DFT results

BiIn2SbTe6, 2D sheet, uniaxial ε = +2% along the shortest lattice translation by HSEsol (remark: doubtful: the step to a band edge, which was taken from another method's bands, may not hold here) -> EA 5.3 eV
CdSiSb2 [No. 123] by rev-vdW-DF2 -> density of states N(E) averaged over approximately E_F ± 0.2 eV 0.466 states/eV per atom